cubic Y2O3 (space group Ia-3), Si on Y's site next to Zr on Y's site, charge -2, C1 symmetry, local vibrational mode: the only one found about its light atoms, mainly a stretch of O-Si | DFT (r2SCAN) (remark: its lab check passed, but had no case like this) | isotope shift of the harmonic wavenumber (³⁰Si in place of ²⁸Si at the defect's Si) -3.8 cm-1 | isotope shift of the harmonic wavenumber (¹⁸O in place of ¹⁶O at an O 1.77 Å from the defect's Si) -19.8 cm-1
B4 ZnO, Mg–Al defect pair (Mg_Zn–Al_Zn), charge +1, Cs symmetry, local vibrational mode: the 5th highest of 9, in a phonon gap | DFT (r2SCAN) (remark: its lab check passed, but had no case like this) | isotope shift of the harmonic wavenumber (²⁶Mg in place of ²⁴Mg at the defect's Mg) -2.8 cm-1 | isotope shift of the harmonic wavenumber (¹⁸O in place of ¹⁶O at an O 1.79 Å from the defect's Al) -4.2 cm-1
wurtzite GaN (space group P63mc), Mn on Ga's site next to Si on Ga's site, charge +1, Cs symmetry, local vibrational mode: the 3rd highest of 8 | DFT (r2SCAN) (remark: may lie within the host's longitudinal optical band) | isotope shift of the harmonic wavenumber (³⁰Si in place of ²⁸Si at the defect's Si) -3.9 cm-1
cubic In2O3, Si–Mg defect pair (Si_In–Mg_In), charge 0, C1 symmetry, local vibrational mode: the 4th highest of 6 found about its light atoms, mainly a stretch of O-Si | DFT (r2SCAN) (remark: its lab check passed, but had no case like this; the structure may be metastable in r2SCAN; further local modes may be missing) | isotope shift of the harmonic wavenumber (³⁰Si in place of ²⁸Si at the defect's Si) -4.8 cm-1 | isotope shift of the harmonic wavenumber (¹⁸O in place of ¹⁶O at an O 1.70 Å from the defect's Si) -14.3 cm-1
4H-SiC (space group P63mc, No. 186), N–P defect pair (N_i–P_Si), 4H polytype, charge +1, C1 symmetry, local vibrational mode: the 3rd highest of 4 | DFT (r2SCAN) (remark: may lie within the host's longitudinal optical band) | isotope shift of the harmonic wavenumber (¹⁵N in place of ¹⁴N at the defect's N) -24.0 cm-1
HfO2 (space group Pca21), Si on Hf's site next to Si on Hf's site, charge -2, C1 symmetry, local vibrational mode: the 7th highest of 7 | DFT (r2SCAN) (remark: its lab check passed, but had no case like this; may lie within the host's longitudinal optical band) | isotope shift of the harmonic wavenumber (³⁰Si in place of ²⁸Si at both of the defect's Si) -4.4 cm-1
cubic GaAs, Si–Be defect pair (Si_Ga–Be_Ga), charge 0, Cs symmetry, local vibrational mode: the 5th highest of 6 | DFT (r2SCAN) | isotope shift of the harmonic wavenumber (³⁰Si in place of ²⁸Si at the defect's Si) -10.1 cm-1
theta-Al2O3, H–Hf defect pair (H_i–Hf_Al), charge -2, Cs symmetry, local vibrational mode: the 2nd highest of 3 | DFT (r2SCAN) | isotope shift of the harmonic wavenumber (D in place of the defect's H) -415.3 cm-1 | harmonic H/D wavenumber ratio (D in place of the defect's H) 1.384